Task: estimate the DD-PBE0 on HSE06 geometries result for a vacancy of O in monoclinic HfO2 [P21/c] (charge -2, spin 1, on the O site with 4 Hf at a mean 2.20 Å, about C1 symmetry, nucleus: Hf with 6 O at 2.05 to 2.29 Å, 3.3 Å from the atom with the most spin) (remark: hardly checked against measurements for such a metal; the ground state is unsure; the orbital term is left out, and may be large; the isotropic part lacks core polarization).
Answer: isotropic ¹⁷⁷Hf hyperfine coupling a -4.65 MHz and axial ¹⁷⁷Hf hyperfine coupling b (A∥ = a + 2b) -1.55 MHz